{"compound": "N₂H₄* dissociation to NH₂NH* + H* on NH/Ru(101̄5) with 8.9 NH species/nm²", "system": "supercell area of 1.35 nm²", "method": "r2SCAN+rVV10//rev-vdW-DF2", "remark": "the same calculation in rev-vdW-DF2 missed its lab check on clean surfaces' barriers", "transition-state energy relative to the adsorbed reactant [eV]": 0.76, "reverse Ea relative to isolated adsorbed products [eV]": 0.91, "transition-state energy relative to that on the clean surface, both referenced to the gas phase [eV]": 0.96}